DFT results

Calculations on the (201) face of monoclinic Mg1 Mn2 N2 in C2/m with r2SCAN yield a work function of 3.58 eV.

Calculations on tetragonal Al5 Cr1 Ti2 in P4/mmm with PBEsol yield a shear modulus of 83 GPa and a Young's modulus (Y) of 206 GPa.

With r2SCAN, we obtain for tetragonal O4 Th1 Ti1 in I4_1/a a magnetic moment of 0.00 μB per atom.

Calculations on rhombohedral Mg3 Na2 Pb2 in R-3m with r2SCAN yield a volumetric mass density of 4.73 g/cm3, a signed distance to the hull of all other phases (positive above) of 42 meV per atom, a cohesive energy of 2.03 eV/atom and a density of states at the Fermi energy of 0.29 per eV per atom.

With r2SCAN, we obtain for the (011) surface of ZnGe(NH3)2(S4)S2 in I212121 (remark: perhaps lowered by a distortion) a surface energy of 0.25 J/m².

Calculations on Ba2LuO5 in P-1 with the learned potential PET-MAD, at its own relaxed structure and not DFT's yield a volume after relaxation with a machine learning potential of 16.29 Å^3/atom, a MLIP formation energy (MLIP-relaxed structures) of -2.662 eV/atom and a MLIP energy above competing phases (MLIP-relaxed structures) of 98 meV per atom.

With r²SCAN with spin-orbit coupling in second variation, we obtain for YScFe2CoIr in Cm an orbital moment m_L of the most magnetic atom calculated with r²SCAN of 0.070 μB.

With r²SCAN+U+rVV10, we obtain for orthorhombic Cr1 F7 Mn1 in Cccm a ΔE_f of -2.58 eV/atom.